First-principles data

PET-MAD-S 1.6 (machine-learned potential) gives LiYTi2O6 (space group R3) (+1% uniaxial strain along [11-20], other dimensions held) an E(ε) − E(0) of 0.907 meV per atom and a uniaxial stress σ (positive in tension) of 2.575 GPa. rigid-ion Morse (force field) gives Mg7MnO8 (space group P4/mmm) ([110] axis strained uniaxially by +1%) an E(ε) − E(0) of 0.721 meV per atom and a uniaxial stress σ (positive in tension) of 2.370 GPa. DFT-r2SCAN predicts that Cs2CuAuCl2Br4 (space group I4/mmm) (-3% uniaxial deformation along [100], cell otherwise fixed) has an E(ε) − E(0) of 3.172 meV per atom and a uniaxial stress σ (positive in tension) of -1.049 GPa. DFT-r2SCAN gives rock-salt YN (space group Fm-3m) ([001] axis strained uniaxially by +1%) an E(ε) − E(0) of 1.321 meV per atom and a uniaxial stress σ (positive in tension) of 2.831 GPa.